First-principles data

| Crystal | Symmetry | Functional | Result | experiment |
|---|---|---|---|---|
| Sc9Hf2Zr | Immm | HSE06 | cell volume per atom 24 A^3/atom | - |
| ZrNbAs | P4/nmm | r²SCAN | calculated density 7.796 g/cm³; average nearest-neighbor distance ⟨dNN⟩ 2.755 angstrom; unit cell dimension a 3.853 angstrom; unit cell dimension c 7.433 angstrom; mean Zr-site bond distance (CN = 5) 2.797 angstrom | - |
| δ1-MoN | - | PET-OMAD-S (machine-learned potential) | lowest zone-center optical phonon frequency (negative if imaginary) 479.4 1/cm | - |
| PtS | P42/mmc | revPBE0 | calculated minimum direct energy gap 2.524 eV | optical gap 0.8 eV (300 K, direct) |